Computed values

When an O atom (of a hydroxyl; neighbours Zn at 1.97 Å (which has 4 O), Zn at 2.17 Å (5 O), Zn at 2.37 Å (5 O); H at 0.985 Å; 0.98 Å from the defect) at interstitial H (charge -1; as a hydroxyl; nearest metals Zn at 2.3 Å, Zn at 2.4 Å, Zn at 2.5 Å, Zn at 2.7 Å and Zn at 2.9 Å) in amorphous In-Zn oxide (In:Zn = 1:3) is calculated with HSE06 on r2SCAN geometries (remark: such values missed their lab check; a learned potential made the glass; it may ionize in a larger cell; metals trap two of the electrons, and in HSE06 such forms are almost never as stable as charge +1; includes a lasting rearrangement of the glass; the sign means little, as η is near 1), the nuclear quadrupole coupling constant C_Q of ¹⁷O is -5.27 MHz and the quadrupolar asymmetry parameter ηQ is 0.99.
We ran HSE06 (partly with r2SCAN force constants) + T-matrix and Boltzmann transport on Fe on Zn's site in ZnInGaO4 in R3m (ordered model, charge +2, 4 unpaired electrons, no free-carrier scattering, 1e20 defects/cm³, averaged over directions) (remark: the same calculation in r2SCAN missed its lab check on dopants that give free carriers; the defect's scattering is probably a little low; leaves out scattering by the defect's spin or reorientation; the real, disordered material conducts heat much less well) and found that its κph at T = 200 K is 33.2 W m-1 K-1, its κph at T = 400 K is 15.2 W m-1 K-1 and its κph at T = 600 K is 9.97 W m-1 K-1.
When brittle cleavage along a (0001) sheet of Ag solutes occupying Co lattice sites in Co in No. 194 (1 Ag per 4 primitive in-plane unit cells (planar density 4.78 × 10¹⁴ cm⁻²), electrically neutral cell, fracture plane between layers initially 1.98 Å apart) is calculated with RPBE on rescaled PBEsol geometries (remark: the same calculation in PBEsol missed its lab check), the E_seg per Ag atom (bulk → relaxed cleavage surface, negative values weaken cohesion) is -1.34 eV and the relative change in relaxed cleavage energy compared with the pristine crystal is -25.8 %.
We ran HSE06//r2SCAN+rVV10 on fluorinated α-Al2O3(0001), with 5.1 terminal F and 5.1 bridging F per nm² (remark: a thin slab's edges, which may be those of its other face) and found that its EV relative to E_vac is -11.17 eV and its conduction band minimum relative to the vacuum level is -3.56 eV.
We ran rev-vdW-DF2 on the reaction 2 RuSi(s) + SiH4(g) → Ru2Si3(s) + 2 H2(g) (remark: not checked against measurements) and found that its electronic reaction energy ΔEr is -0.82 eV, its free energy change of the reaction at 200 °C, 1 bar of each gas is -1.31 eV, its free energy change of the reaction at 300 °C, 1 bar of each gas is -1.40 eV and its free energy change of the reaction at 400 °C, 1 bar of each gas is -1.49 eV.
When a free-standing (110) film of 3 cation layers cut from α-PbO2-type (Pbcn) SnO2 (indexed on a 4.7 × 5.7 × 5.2 Å cell, bare) is calculated with r2SCAN+rVV10 (remark: not checked against measurements), the average Bader charge on the cations of cation plane 1, counting inwards from the surface (mean of the two sides) is 2.52 e and the average Bader charge on the cations of cation plane 2, counting inwards from the surface (mean of the two sides) is 2.59 e.
When the oxidation of the Si-Si bond in the silicon cluster model SiH(SiH3)2-SiH3 by H2O2 in aqueous solution (1 M etchant, +3 explicit H2O, multi-step oxidation) is calculated with LC-ωPBE-D3(BJ)/SMD//B3LYP-D4 (remark: this method missed its lab check; in ωB97M-V/SMD it lies below a neighboring minimum, so is no barrier from that side), the ΔG‡(TS1) relative to separated reactants (Si–O formation + 2 H transfers, 25 °C) is 101.6 kJ/mol.
We ran r2SCAN+rVV10 on interstitial F at the coincidence interface of C54 TiSi2(001) with two sheets of graphene (one solute atom per 0.59 nm², matched at 1:4 surface cells, rotated by 0.1°, graphene strained by -2.8% and -3.4%, with a the shortest axis and c the longest) (remark: not checked against measurements; an idealized interface, with no sites tried inside the graphene) and found that its segregation energy at the most stable site, relative to an interstitial site in bulk TiSi2 (negative = favourable) is -3.63 eV.
When a (110) superlattice of rutile TiO2 and GeO2 (1 and 1 cation planes in turn, stress-free, space group Pmm2, the ideal rutile cell's axes a ≤ b) is calculated with PBEsol (remark: the same calculation in PBEsol on the r2SCAN+rVV10 structure missed its lab check), the high-frequency dielectric constant along a is 5.69, the clamped-ion permittivity along the b axis is 5.69 and the optical permittivity ε∞ along c is 6.72.
When silver on the titanium site in TiN in No. 225 (rich limits from the elemental reference phases or the onset of spontaneous vacancy formation, neglecting secondary compound phases) is calculated with r2SCAN (remark: not checked against measurements), the solution energy of Ag under Ti-rich conditions, relative to bulk Ag is 5.80 eV and the solution energy of Ag under N-rich conditions, relative to bulk Ag is 3.58 eV.
We ran ωB97M-V/SMD//B3LYP-D4 on Sc–O bond cleavage in Sc(OH)F(H2O)-OSc(OH)2(H2O) (a cluster model of Sc2O3) by HF2⁻ in aqueous solution (3 additional explicit waters, etchant concentration 1 mol/L, via initial coordination of the entering group to the metal) (remark: this method missed its lab check; the change with temperature is unreliable; the metal has fewer neighbors than in many solids, so may react far more easily than its film; the metal may hold too few waters; ωB97M-V's barriers on metals are below measured ones; forms with a further bridge, which can be much lower, were left out) and found that its Gibbs free energy barrier at 80 °C (largest rise from the reactants or any preceding minimum) is 56.9 kJ/mol and its log10 of the pseudo-first-order Eyring rate constant per bond in s⁻¹ at 80 °C and 1 mol/L etchant is 4.4.
When the reaction Hf* + 4 Cl* + CH3CN(g) → Hf vacancy + HfCl4(CH3CN)(g) at a top Hf atom (originally bonded to 4 O and 3 Cl) on chlorinated monoclinic HfO2(-111), with 9.2 Cl per nm² (1.31 nm² cell) is calculated with r2SCAN+rVV10 (remark: not checked against measurements; includes the strain of a crowded layer; may include a rearrangement of the surface), the ΔE_rxn per atom removed (overall reaction) is 0.75 eV.